## aluminum nitride (AlN) (F$\bar{4}$3m)
DFT (r2SCAN) results
Poisson's ratio ν$_H$ in the Hill approximation: 0.240
longitudinal sound velocity v$_l$ (polycrystalline): 10.93 km/s
polycrystalline shear wave velocity: 6.386 km/s
θ$_D$ from elastic constants: 965.6 K
measured: AlN (P63mc): Poisson's ratio 0.24 (ceramic, substrate material), longitudinal speed of sound 10.4 km/s; AlN (wurtzite, P63mc): transverse speed of sound 6333 m/s, or 6.333 km/s, Debye temperature 962 K (for T < 300 K)

## Na$_3$Sr$_3$P$_2$Sb (P$\bar{6}$2m)
DFT (r2SCAN) results
static dielectric constant κ: 17.7

## BeAu$_2$SiS$_4$ (I$\bar{4}$)
r2SCAN+SOC results
average electron effective mass: 0.22 mₑ

## ZrIrCuIn (F$\bar{4}$3m)
DFT-PBEsol results
mean atomic volume: 16.6 Å³ per atom